Relaxed structures from a DFT study of the reaction O-Si(OEt)3* + H2O → O-Si(OH)(OEt)2* + EtOH (co-reactant's ligand exchange; following O-H* + Si(OEt)4 → O-Si(OEt)3* + EtOH; the grafted Si is bonded to two O of the surface) on hydroxylated monoclinic HfO2(-111), with 2.3 terminal OH and 2.3 bridging OH per nm²

They can include metastable forms and reference structures, such as a clean host or a free molecule. Learned potentials proposed many of the starting structures, and made any amorphous part.

A slab (C6H28Hf36O82Si), relaxed in r2SCAN+rVV10 with the first 45 atoms held:
153
Lattice="11.8704 0 0 -4.9449 11.0328 0 0 0 30" pbc="T T F"
H 5.751 0.775 6.004
H 0.148 4.439 6
H 6.411 8.122 6.001
O 6.536 0.742 6.556
O 0.933 4.409 6.553
O 7.196 8.091 6.554
H 7.313 2.317 6.789
H 1.708 5.995 6.787
H -3.897 9.674 6.787
O 7.827 3.063 7.194
O 2.221 6.74 7.193
O -3.384 10.418 7.194
O 10.59 0.437 7.717
O 4.985 4.115 7.717
O -0.62 7.793 7.717
O 4.18 0.523 7.891
O -1.425 4.201 7.891
O 4.84 7.878 7.891
O 1.743 1.992 8.309
Hf 9.5 2.307 8.263
O 8.008 5.67 8.308
Hf 3.895 5.984 8.263
O 2.403 9.348 8.307
Hf -1.71 9.662 8.263
Hf 6.26 0.164 8.485
O 8.253 0.694 8.528
Hf 3.756 2.563 8.468
Hf 0.655 3.841 8.484
O 2.648 4.372 8.528
Hf -1.849 6.241 8.467
Hf 6.92 7.519 8.484
O -2.957 8.05 8.527
Hf 4.416 9.918 8.467
Hf 0.508 0.409 8.787
Hf 6.774 4.087 8.787
Hf 1.168 7.764 8.787
O 5.817 2.115 9.188
O 0.213 5.793 9.187
O 6.478 9.47 9.187
O -0.555 2.245 9.378
O 5.71 5.923 9.378
O 0.105 9.6 9.378
O 8.502 3.201 9.729
O 2.897 6.879 9.728
O -2.708 10.556 9.728
O 3.702 2.76 10.431
O -1.906 6.452 10.436
O 4.358 10.123 10.44
O 6.618 0.144 10.8
O 1.007 3.83 10.781
O 7.277 7.507 10.804
O 0.207 0.298 10.942
O 6.473 3.974 10.939
O 0.864 7.662 10.945
Hf 5.503 1.973 11.292
Hf -0.123 5.662 11.308
Hf 6.136 9.34 11.31
Hf -0.268 2.279 11.535
Hf 6 5.959 11.536
O 4.229 0.415 11.613
O -1.388 4.087 11.594
O 4.88 7.766 11.616
Hf 0.391 9.638 11.588
O 9.629 1.674 11.682
Hf 8.513 3.483 11.748
O 4.018 5.364 11.664
Hf 2.898 7.177 11.748
O -1.586 9.035 11.693
Hf -2.682 10.86 11.741
Hf 8.377 0.105 12.013
Hf 2.757 3.807 11.963
Hf -2.823 7.451 12.001
O 1.775 1.802 12.337
O 8.039 5.465 12.354
O 2.42 9.155 12.369
O 7.233 1.937 12.518
O 1.623 5.634 12.503
O -3.963 9.31 12.505
O 4.558 3.012 12.835
O -1.065 6.647 12.874
O 5.2 10.328 12.882
O -0.264 2.579 13.558
O 5.985 6.201 13.569
O 0.34 9.878 13.63
O 8.796 3.502 13.897
O 3.195 7.186 13.902
O -2.372 10.915 13.928
O 2.429 3.692 14.052
O -3.174 7.326 14.12
O 3.095 11.014 14.122
Hf 1.48 1.711 14.476
Hf 7.741 5.343 14.488
Hf 2.1 9.032 14.508
Hf -3.669 9.332 14.67
O 5.598 1.426 14.789
Hf 7.593 1.933 14.808
Hf 4.5 3.257 14.787
O -0.006 5.063 14.809
Hf 1.983 5.61 14.795
O 6.258 8.737 14.752
O 0.235 0.124 14.887
Hf -1.118 6.823 14.911
Hf 5.132 10.573 14.911
Hf -1.27 3.439 15.035
O 6.515 3.787 15.012
Hf 4.989 7.143 15.009
O 0.899 7.436 15.008
Hf -0.604 10.914 15.148
O 9.661 1.589 15.416
O 4.064 5.265 15.42
O -1.628 8.95 15.424
O 3.261 1.762 15.543
O 9.501 5.244 15.564
O 3.896 8.958 15.589
O 0.426 2.695 16.092
O 6.686 6.396 16.109
O 1.16 10.078 16.083
H 0.947 3.447 16.481
H 7.224 7.117 16.483
H 1.672 10.807 16.514
O 1.748 4.973 16.731
O -3.697 8.948 16.721
O 7.34 1.369 16.76
O -1.297 7.387 17.091
H 6.699 9.849 17.124
O 5.799 10.273 17.121
H 2.575 4.911 17.217
Si -2.107 8.915 17.191
O -1.353 10.472 17.169
H 8.154 1.347 17.27
H 5.198 9.617 17.493
H -0.503 5.62 17.713
H 2.27 1.701 17.86
H 4.672 0.982 17.958
H 1.169 7.431 18.037
C -0.787 6.572 18.167
C 3.865 0.32 18.289
C 2.638 1.1 18.691
C 0.422 7.216 18.802
H -1.583 6.389 18.888
H 8.118 7.477 18.888
O -2.261 8.927 18.86
H 1.849 0.423 19.017
H -0.706 10.739 19.106
H 0.146 8.142 19.308
H 7.084 9.693 19.449
H 2.885 1.766 19.522
H 0.862 6.531 19.53
C -3.244 8.185 19.557
C 7.608 9.104 20.202
H -2.742 7.594 20.333
H 6.874 8.525 20.767
H -3.768 9.795 20.887

A slab (C6H28Hf36O82Si), relaxed in r2SCAN+rVV10 with the first 45 atoms held:
153
Lattice="11.8704 0 0 -4.9449 11.0328 0 0 0 30" pbc="T T F"
H 5.751 0.775 6.004
H 0.148 4.439 6
H 6.411 8.122 6.001
O 6.536 0.742 6.556
O 0.933 4.409 6.553
O 7.196 8.091 6.554
H 7.313 2.317 6.789
H 1.708 5.995 6.787
H -3.897 9.674 6.787
O 7.827 3.063 7.194
O 2.221 6.74 7.193
O -3.384 10.418 7.194
O 10.59 0.437 7.717
O 4.985 4.115 7.717
O -0.62 7.793 7.717
O 4.18 0.523 7.891
O -1.425 4.201 7.891
O 4.84 7.878 7.891
O 1.743 1.992 8.309
Hf 9.5 2.307 8.263
O 8.008 5.67 8.308
Hf 3.895 5.984 8.263
O 2.403 9.348 8.307
Hf -1.71 9.662 8.263
Hf 6.26 0.164 8.485
O 8.253 0.694 8.528
Hf 3.756 2.563 8.468
Hf 0.655 3.841 8.484
O 2.648 4.372 8.528
Hf -1.849 6.241 8.467
Hf 6.92 7.519 8.484
O -2.957 8.05 8.527
Hf 4.416 9.918 8.467
Hf 0.508 0.409 8.787
Hf 6.774 4.087 8.787
Hf 1.168 7.764 8.787
O 5.817 2.116 9.188
O 0.213 5.793 9.187
O 6.478 9.47 9.187
O -0.556 2.245 9.378
O 5.71 5.923 9.378
O 0.104 9.6 9.378
O 8.502 3.201 9.728
O 2.897 6.879 9.728
O -2.708 10.556 9.728
O 3.697 2.77 10.434
O -1.902 6.451 10.435
O 4.363 10.127 10.432
O 6.607 0.148 10.796
O 1.017 3.828 10.795
O 7.283 7.509 10.792
O 0.206 0.296 10.942
O 6.47 3.981 10.94
O 0.866 7.659 10.948
Hf 5.478 1.988 11.31
Hf -0.114 5.66 11.309
Hf 6.153 9.329 11.288
Hf -0.263 2.282 11.537
Hf 6 5.963 11.538
O 4.219 0.41 11.614
O -1.382 4.086 11.59
O 4.878 7.774 11.584
Hf 0.387 9.64 11.586
O 9.628 1.673 11.674
Hf 8.516 3.491 11.74
O 4.027 5.365 11.691
Hf 2.902 7.177 11.746
O -1.587 9.035 11.695
Hf -2.692 10.851 11.752
Hf 8.358 0.116 11.975
Hf 2.775 3.793 11.997
Hf -2.822 7.457 12.002
O 8.041 5.471 12.342
O 1.768 1.793 12.355
O 2.426 9.161 12.354
O 7.233 1.948 12.504
O 1.635 5.631 12.519
O -3.978 9.302 12.517
O 4.537 2.975 12.865
O -1.06 6.642 12.87
O 5.2 10.334 12.856
O -0.283 2.549 13.569
O 6.016 6.305 13.558
O 0.359 9.897 13.627
O 8.837 3.499 13.877
O 3.213 7.219 13.902
O -2.398 10.886 13.938
O 8.03 0.006 14.084
O 2.428 3.68 14.091
O -3.158 7.334 14.113
Hf 1.469 1.69 14.491
Hf 7.754 5.364 14.46
Hf 2.109 9.042 14.491
Hf 7.594 1.961 14.747
Hf -3.662 9.314 14.737
O 5.607 1.424 14.832
O 6.516 3.815 14.806
O 0.001 5.055 14.815
Hf 1.994 5.616 14.793
O 6.257 8.774 14.819
Hf 5.13 10.58 14.813
Hf 4.477 3.251 14.888
Hf -1.104 6.821 14.907
O 0.219 0.117 14.977
Hf -1.265 3.439 15.047
Hf 4.993 7.169 15.019
O 0.919 7.437 14.985
Hf -0.614 10.909 15.153
O 9.627 1.567 15.441
O 4.069 5.308 15.406
O -1.561 8.929 15.41
O 3.233 1.702 15.54
O 9.501 5.242 15.562
O 3.913 9.029 15.568
O 0.419 2.692 16.105
O 6.674 6.352 16.117
O 1.173 10.072 16.09
H 0.95 3.447 16.481
H 7.217 7.061 16.519
H 1.668 10.743 16.587
O 1.77 4.942 16.72
O -3.614 8.764 16.699
O 7.269 1.76 16.8
H 5.984 2.716 17.133
O 5.166 3.305 17.092
O -1.173 7.358 17.087
H 5.51 4.207 17.161
H 2.589 4.853 17.216
Si -2.049 8.844 17.193
O -1.351 10.432 17.176
H 8.063 1.775 17.341
H -0.341 5.62 17.743
H 2.199 1.642 17.838
H 4.588 0.978 18.009
H 1.321 7.46 17.955
C -0.622 6.583 18.172
C 3.799 0.283 18.309
C 2.537 1.024 18.669
C 0.595 7.268 18.745
H 1.749 0.322 18.937
H -1.392 6.426 18.928
H 8.325 7.237 18.856
O -2.219 8.841 18.859
H 7.003 9.344 18.972
H -0.785 10.708 19.137
H 0.319 8.212 19.217
H 2.731 1.673 19.527
H 1.062 6.624 19.494
C -3.221 8.068 19.498
C 7.449 8.915 19.871
H -2.777 7.628 20.399
H 6.697 8.308 20.381
H -4.124 9.725 20.538

A slab (C4H22Hf36O81Si), relaxed in r2SCAN+rVV10 with the first 45 atoms held:
144
Lattice="11.8704 0 0 -4.9449 11.0328 0 0 0 30" pbc="T T F"
H 5.751 0.775 6.004
H 0.148 4.439 6
H 6.411 8.122 6.001
O 6.536 0.742 6.556
O 0.933 4.409 6.553
O 7.196 8.091 6.554
H 7.313 2.317 6.789
H 1.708 5.995 6.787
H -3.897 9.674 6.787
O 7.827 3.063 7.194
O 2.221 6.74 7.193
O -3.384 10.418 7.194
O 10.59 0.437 7.717
O 4.985 4.115 7.717
O -0.62 7.793 7.717
O 4.18 0.523 7.891
O -1.425 4.201 7.891
O 4.84 7.878 7.891
O 1.743 1.992 8.309
Hf 9.5 2.307 8.263
O 8.008 5.67 8.308
Hf 3.895 5.984 8.263
O 2.403 9.348 8.307
Hf -1.71 9.662 8.263
Hf 6.26 0.164 8.485
O 8.253 0.694 8.528
Hf 3.756 2.563 8.468
Hf 0.655 3.841 8.484
O 2.648 4.372 8.528
Hf -1.849 6.241 8.467
Hf 6.92 7.519 8.484
O -2.957 8.05 8.527
Hf 4.416 9.918 8.467
Hf 0.508 0.409 8.787
Hf 6.774 4.087 8.787
Hf 1.168 7.764 8.787
O 5.817 2.115 9.188
O 0.213 5.793 9.187
O 6.478 9.47 9.187
O -0.555 2.245 9.378
O 5.71 5.923 9.378
O 0.105 9.6 9.378
O 8.502 3.201 9.729
O 2.897 6.879 9.728
O -2.708 10.556 9.728
O 3.698 2.762 10.431
O -1.909 6.448 10.437
O 4.362 10.121 10.434
O 6.609 0.144 10.79
O 1.007 3.826 10.786
O 7.282 7.505 10.799
O 0.207 0.295 10.941
O 6.471 3.979 10.937
O 0.864 7.66 10.945
Hf 5.494 1.976 11.291
Hf -0.122 5.663 11.308
Hf 6.153 9.329 11.291
Hf -0.267 2.277 11.538
Hf 6 5.96 11.543
O 4.224 0.414 11.622
O -1.383 4.084 11.608
O 4.885 7.77 11.607
Hf 0.387 9.635 11.587
O 9.627 1.674 11.675
Hf 8.512 3.488 11.749
O 4.022 5.365 11.672
Hf 2.903 7.179 11.748
O -1.588 9.035 11.695
Hf -2.689 10.852 11.751
Hf 8.358 0.117 11.981
Hf 2.756 3.805 11.968
Hf -2.825 7.453 12.011
O 1.774 1.794 12.349
O 8.035 5.463 12.362
O 2.427 9.157 12.358
O 7.228 1.946 12.5
O 1.631 5.635 12.502
O -3.971 9.306 12.517
O 4.556 3.014 12.834
O 5.207 10.344 12.85
O -1.061 6.648 12.868
O -0.274 2.542 13.569
O 5.991 6.234 13.577
O 0.354 9.884 13.622
O 8.802 3.49 13.902
O 3.217 7.198 13.908
O -2.39 10.901 13.951
O 2.428 3.682 14.055
O -3.167 7.324 14.12
O 3.093 11.031 14.08
Hf 1.478 1.698 14.495
Hf 7.744 5.349 14.498
Hf 2.107 9.037 14.501
Hf -3.664 9.316 14.737
O 5.597 1.424 14.777
Hf 7.59 1.932 14.807
Hf 4.5 3.253 14.788
O 0.002 5.046 14.793
Hf 1.994 5.608 14.79
O 6.256 8.761 14.786
Hf 5.133 10.572 14.808
Hf -1.101 6.815 14.905
O 0.225 0.115 14.972
Hf -1.268 3.432 15.041
O 6.513 3.788 14.997
Hf 4.998 7.151 15.035
O 0.919 7.429 14.976
Hf -0.601 10.905 15.149
O 9.663 1.562 15.43
O 4.068 5.265 15.416
O -1.565 8.92 15.405
O 3.263 1.757 15.55
O 9.509 5.241 15.563
O 3.922 9.015 15.566
O 0.427 2.698 16.103
O 6.699 6.396 16.107
O 1.173 10.08 16.074
H 0.95 3.458 16.481
H 7.236 7.105 16.514
H 1.68 10.804 16.515
O 1.747 4.968 16.721
O -3.621 8.808 16.713
O 7.32 1.391 16.757
O -1.159 7.363 17.085
H 2.563 4.912 17.226
Si -2.045 8.836 17.183
O -1.354 10.441 17.151
H 8.123 1.367 17.284
H -0.553 5.528 17.726
H 2.204 1.61 17.874
H 4.631 0.966 17.969
C -0.802 6.488 18.181
H 1.219 7.191 18.229
C 3.843 0.274 18.285
C 2.597 1.017 18.7
H -1.669 6.373 18.831
C 0.391 7.039 18.921
O -2.209 8.772 18.852
H 1.824 0.323 19.03
H -3.116 8.924 19.119
H -0.714 10.689 19.093
H 0.139 7.982 19.406
H 2.831 1.687 19.531
H 0.709 6.327 19.687

A slab (C4H22Hf36O81Si), relaxed in r2SCAN+rVV10 with the first 45 atoms held:
144
Lattice="11.8704 0 0 -4.9449 11.0328 0 0 0 30" pbc="T T F"
H 5.751 0.775 6.004
H 0.148 4.439 6
H 6.411 8.122 6.001
O 6.536 0.742 6.556
O 0.933 4.409 6.553
O 7.196 8.091 6.554
H 7.313 2.317 6.789
H 1.708 5.995 6.787
H -3.897 9.674 6.787
O 7.827 3.063 7.194
O 2.221 6.74 7.193
O -3.384 10.418 7.194
O 10.59 0.437 7.717
O 4.985 4.115 7.717
O -0.62 7.793 7.717
O 4.18 0.523 7.891
O -1.425 4.201 7.891
O 4.84 7.878 7.891
O 1.743 1.992 8.309
Hf 9.5 2.307 8.263
O 8.008 5.67 8.308
Hf 3.895 5.984 8.263
O 2.403 9.348 8.307
Hf -1.71 9.662 8.263
Hf 6.26 0.164 8.485
O 8.253 0.694 8.528
Hf 3.756 2.563 8.468
Hf 0.655 3.841 8.484
O 2.648 4.372 8.528
Hf -1.849 6.241 8.467
Hf 6.92 7.519 8.484
O -2.957 8.05 8.527
Hf 4.416 9.918 8.467
Hf 0.508 0.409 8.787
Hf 6.774 4.087 8.787
Hf 1.168 7.764 8.787
O 5.817 2.115 9.188
O 0.213 5.793 9.187
O 6.478 9.47 9.187
O -0.555 2.245 9.378
O 5.71 5.923 9.378
O 0.105 9.6 9.378
O 8.502 3.201 9.729
O 2.897 6.879 9.728
O -2.708 10.556 9.728
O 3.698 2.764 10.431
O -1.91 6.446 10.436
O 4.362 10.12 10.434
O 6.609 0.145 10.79
O 1.007 3.824 10.786
O 7.282 7.504 10.798
O 0.208 0.295 10.942
O 6.472 3.98 10.937
O 0.864 7.661 10.944
Hf 5.492 1.976 11.291
Hf -0.121 5.66 11.305
Hf 6.154 9.329 11.291
Hf -0.267 2.276 11.539
Hf 6 5.96 11.544
O 4.223 0.415 11.619
O -1.383 4.083 11.61
O 4.886 7.77 11.608
Hf 0.387 9.635 11.587
O 9.626 1.674 11.673
Hf 8.511 3.487 11.749
O 4.023 5.365 11.673
Hf 2.903 7.178 11.749
O -1.588 9.035 11.695
Hf -2.688 10.852 11.752
Hf 8.358 0.117 11.98
Hf 2.756 3.806 11.97
Hf -2.826 7.454 12.009
O 1.777 1.795 12.351
O 8.035 5.464 12.364
O 2.427 9.157 12.357
O 7.227 1.946 12.5
O 1.632 5.635 12.498
O -3.971 9.305 12.519
O 4.556 3.015 12.836
O -1.063 6.648 12.859
O 5.209 10.344 12.85
O -0.276 2.53 13.569
O 5.99 6.232 13.58
O 0.357 9.894 13.62
O 8.8 3.487 13.9
O 3.218 7.197 13.91
O -2.39 10.9 13.954
O 2.427 3.685 14.059
O -3.16 7.325 14.122
O 3.094 11.032 14.079
Hf 1.479 1.697 14.496
Hf 7.743 5.347 14.499
Hf 2.106 9.039 14.499
Hf -3.66 9.314 14.743
O 5.597 1.429 14.778
Hf 7.591 1.931 14.807
Hf 4.499 3.255 14.791
O -0.001 5.041 14.767
Hf 1.991 5.612 14.795
O 6.26 8.76 14.791
Hf 5.135 10.572 14.81
Hf -1.098 6.803 14.889
O 0.229 0.113 14.98
Hf -1.268 3.428 15.038
O 6.513 3.79 15.001
Hf 4.997 7.15 15.039
O 0.912 7.432 14.956
Hf -0.598 10.91 15.15
O 9.664 1.56 15.431
O 4.062 5.267 15.426
O -1.543 8.924 15.409
O 3.263 1.758 15.552
O 9.51 5.231 15.562
O 3.923 9.016 15.563
O 0.428 2.705 16.101
O 6.702 6.396 16.11
O 1.173 10.082 16.071
H 0.938 3.468 16.484
H 7.238 7.108 16.514
H 1.679 10.806 16.516
O 1.706 5.015 16.731
O -3.603 8.794 16.714
O 7.321 1.388 16.756
O -1.18 7.343 17.064
Si -2.027 8.85 17.171
O -1.36 10.452 17.159
H 8.124 1.36 17.282
H 2.507 4.97 17.259
H 1.985 1.481 17.875
H -1.092 6.819 17.864
H 4.459 1.074 17.977
C 3.744 0.309 18.294
C 2.425 0.918 18.698
O -2.118 8.808 18.844
H 1.729 0.138 19.007
H -3.029 6.958 19.132
H -0.758 10.764 19.104
H 7.79 8.361 19.292
H 2.578 1.597 19.54
C -3.069 7.994 19.506
C -2.795 8.016 20.993
H -1.798 7.629 21.208
H -2.852 9.037 21.372
H 8.344 7.407 21.527

A slab (C4H22Hf36O81Si), relaxed in r2SCAN+rVV10 with the first 45 atoms held:
144
Lattice="11.8704 0 0 -4.9449 11.0328 0 0 0 30" pbc="T T F"
H 5.751 0.775 6.004
H 0.148 4.439 6
H 6.411 8.122 6.001
O 6.536 0.742 6.556
O 0.933 4.409 6.553
O 7.196 8.091 6.554
H 7.313 2.317 6.789
H 1.708 5.995 6.787
H -3.897 9.674 6.787
O 7.827 3.063 7.194
O 2.221 6.74 7.193
O -3.384 10.418 7.194
O 10.59 0.437 7.717
O 4.985 4.115 7.717
O -0.62 7.793 7.717
O 4.18 0.523 7.891
O -1.425 4.201 7.891
O 4.84 7.878 7.891
O 1.743 1.992 8.309
Hf 9.5 2.307 8.263
O 8.008 5.67 8.308
Hf 3.895 5.984 8.263
O 2.403 9.348 8.307
Hf -1.71 9.662 8.263
Hf 6.26 0.164 8.485
O 8.253 0.694 8.528
Hf 3.756 2.563 8.468
Hf 0.655 3.841 8.484
O 2.648 4.372 8.528
Hf -1.849 6.241 8.467
Hf 6.92 7.519 8.484
O -2.957 8.05 8.527
Hf 4.416 9.918 8.467
Hf 0.508 0.409 8.787
Hf 6.774 4.087 8.787
Hf 1.168 7.764 8.787
O 5.817 2.115 9.188
O 0.213 5.793 9.187
O 6.478 9.47 9.187
O -0.555 2.245 9.378
O 5.71 5.923 9.378
O 0.105 9.6 9.378
O 8.502 3.201 9.729
O 2.897 6.879 9.728
O -2.708 10.556 9.728
O 3.699 2.764 10.431
O -1.91 6.446 10.435
O 4.361 10.12 10.434
O 6.609 0.145 10.79
O 1.008 3.824 10.786
O 7.282 7.505 10.798
O 0.208 0.295 10.942
O 6.472 3.98 10.937
O 0.864 7.661 10.945
Hf 5.493 1.976 11.291
Hf -0.12 5.661 11.305
Hf 6.153 9.329 11.291
Hf -0.267 2.276 11.538
Hf 6 5.96 11.544
O 4.223 0.415 11.618
O -1.383 4.083 11.609
O 4.886 7.77 11.609
Hf 0.387 9.636 11.588
O 9.626 1.674 11.673
Hf 8.512 3.488 11.749
O 4.023 5.365 11.673
Hf 2.902 7.178 11.749
O -1.588 9.035 11.696
Hf -2.688 10.852 11.752
Hf 8.358 0.118 11.98
Hf 2.756 3.806 11.97
Hf -2.825 7.454 12.008
O 1.777 1.794 12.352
O 8.035 5.464 12.364
O 2.426 9.157 12.358
O 7.227 1.946 12.5
O 1.632 5.635 12.497
O -3.971 9.305 12.518
O 4.557 3.013 12.837
O 5.207 10.344 12.85
O -1.062 6.647 12.859
O -0.275 2.532 13.568
O 5.991 6.232 13.58
O 0.356 9.899 13.622
O 8.801 3.487 13.9
O 3.218 7.197 13.91
O -2.389 10.898 13.954
O 2.427 3.686 14.059
O -3.157 7.326 14.121
O 3.093 11.031 14.08
Hf 1.477 1.697 14.496
Hf 7.744 5.348 14.499
Hf 2.105 9.039 14.499
Hf -3.661 9.314 14.741
O 5.598 1.429 14.789
Hf 7.591 1.931 14.807
Hf 4.5 3.257 14.79
O 0 5.041 14.768
Hf 1.992 5.611 14.795
O 6.259 8.76 14.785
Hf 5.134 10.571 14.809
Hf -1.096 6.803 14.89
O 0.228 0.111 14.98
Hf -1.268 3.429 15.039
O 6.515 3.79 15
Hf 4.998 7.151 15.038
O 0.912 7.431 14.953
Hf -0.602 10.912 15.157
O 9.667 1.56 15.428
O 4.063 5.266 15.425
O -1.537 8.927 15.417
O 3.263 1.761 15.547
O 9.511 5.232 15.563
O 3.922 9.016 15.563
O 0.428 2.702 16.102
O 6.702 6.397 16.108
O 1.163 10.074 16.076
H 0.94 3.46 16.489
H 7.24 7.11 16.509
H 1.676 10.791 16.52
O 1.708 5.019 16.731
O -3.609 8.772 16.704
O 7.338 1.385 16.757
O -1.175 7.344 17.063
Si -2.036 8.845 17.17
O -1.42 10.473 17.167
H 8.151 1.356 17.27
H 2.509 4.981 17.26
H 3.304 1.345 17.857
H -1.095 6.816 17.861
C 3.473 0.36 18.294
H 5.608 0.617 18.488
O -2.137 8.784 18.842
H 2.612 0.083 18.899
C 4.753 0.306 19.09
H -3.064 6.935 19.089
H 7.77 8.343 19.292
C -3.092 7.962 19.49
H -0.025 10.329 19.466
H 4.675 0.984 19.943
C -2.807 7.943 20.975
H -1.813 7.538 21.173
H -2.846 8.956 21.378
H 8.327 7.332 21.5

A slab (C4H22Hf36O81Si), relaxed in r2SCAN+rVV10 with the first 45 atoms held:
144
Lattice="11.8704 0 0 -4.9449 11.0328 0 0 0 30" pbc="T T F"
H 5.751 0.775 6.004
H 0.148 4.439 6
H 6.411 8.122 6.001
O 6.536 0.742 6.556
O 0.933 4.409 6.553
O 7.196 8.091 6.554
H 7.313 2.317 6.789
H 1.708 5.995 6.787
H -3.897 9.674 6.787
O 7.827 3.063 7.194
O 2.221 6.74 7.193
O -3.384 10.418 7.194
O 10.59 0.437 7.717
O 4.985 4.115 7.717
O -0.62 7.793 7.717
O 4.18 0.523 7.891
O -1.425 4.201 7.891
O 4.84 7.878 7.891
O 1.743 1.992 8.309
Hf 9.5 2.307 8.263
O 8.008 5.67 8.308
Hf 3.895 5.984 8.263
O 2.403 9.348 8.307
Hf -1.71 9.662 8.263
Hf 6.26 0.164 8.485
O 8.253 0.694 8.528
Hf 3.756 2.563 8.468
Hf 0.655 3.841 8.484
O 2.648 4.372 8.528
Hf -1.849 6.241 8.467
Hf 6.92 7.519 8.484
O -2.957 8.05 8.527
Hf 4.416 9.918 8.467
Hf 0.508 0.409 8.787
Hf 6.774 4.087 8.787
Hf 1.168 7.764 8.787
O 5.817 2.116 9.188
O 0.213 5.793 9.187
O 6.478 9.47 9.187
O -0.556 2.245 9.378
O 5.71 5.923 9.378
O 0.104 9.6 9.378
O 8.502 3.201 9.728
O 2.897 6.879 9.728
O -2.708 10.556 9.728
O 3.697 2.761 10.431
O -1.909 6.447 10.437
O 4.362 10.121 10.434
O 6.609 0.144 10.79
O 1.007 3.826 10.786
O 7.282 7.505 10.799
O 0.207 0.295 10.941
O 6.472 3.979 10.936
O 0.864 7.66 10.945
Hf 5.494 1.976 11.29
Hf -0.123 5.663 11.308
Hf 6.153 9.33 11.291
Hf -0.267 2.277 11.538
Hf 6 5.959 11.543
O 4.224 0.414 11.62
O -1.383 4.084 11.607
O 4.885 7.77 11.606
Hf 0.387 9.634 11.587
O 9.627 1.674 11.674
Hf 8.512 3.487 11.749
O 4.022 5.365 11.671
Hf 2.903 7.179 11.748
O -1.588 9.034 11.694
Hf -2.688 10.852 11.75
Hf 8.358 0.117 11.98
Hf 2.756 3.805 11.968
Hf -2.825 7.453 12.011
O 1.774 1.794 12.349
O 8.035 5.463 12.362
O 2.426 9.157 12.357
O 7.228 1.946 12.5
O 1.631 5.634 12.502
O -3.971 9.306 12.517
O 4.556 3.014 12.834
O 5.207 10.345 12.849
O -1.061 6.648 12.868
O -0.274 2.542 13.569
O 5.991 6.233 13.577
O 0.353 9.883 13.622
O 8.802 3.489 13.902
O 3.217 7.198 13.908
O -2.39 10.901 13.951
O 2.427 3.682 14.055
O -3.167 7.324 14.12
O 3.093 11.031 14.08
Hf 1.478 1.698 14.494
Hf 7.744 5.349 14.498
Hf 2.108 9.037 14.501
Hf -3.664 9.316 14.736
O 5.597 1.424 14.778
Hf 7.589 1.932 14.807
Hf 4.5 3.252 14.788
O 0.002 5.046 14.793
Hf 1.993 5.608 14.79
O 6.256 8.761 14.785
Hf 5.133 10.572 14.809
Hf -1.101 6.815 14.905
O 0.225 0.115 14.972
Hf -1.268 3.432 15.041
O 6.513 3.788 14.997
Hf 4.998 7.151 15.035
O 0.919 7.43 14.975
Hf -0.601 10.904 15.149
O 9.663 1.562 15.43
O 4.069 5.265 15.416
O -1.566 8.92 15.404
O 3.263 1.756 15.55
O 9.51 5.241 15.563
O 3.922 9.015 15.566
O 0.427 2.698 16.103
O 6.699 6.396 16.107
O 1.172 10.079 16.074
H 0.949 3.457 16.481
H 7.235 7.106 16.513
H 1.68 10.803 16.516
O 1.748 4.969 16.721
O -3.622 8.805 16.712
O 7.32 1.391 16.757
O -1.158 7.365 17.084
H 2.565 4.915 17.225
Si -2.046 8.837 17.183
O -1.353 10.439 17.152
H 8.124 1.368 17.283
H -0.533 5.536 17.726
H 2.206 1.611 17.875
H 4.631 0.963 17.973
C -0.79 6.495 18.179
H 1.222 7.228 18.215
C 3.842 0.272 18.287
C 2.595 1.015 18.7
H -1.653 6.374 18.834
C 0.403 7.057 18.913
O -2.212 8.774 18.852
H 1.82 0.319 19.024
H -3.125 8.895 19.115
H -0.717 10.686 19.095
H 0.143 7.993 19.408
H 2.825 1.68 19.535
H 0.739 6.345 19.67
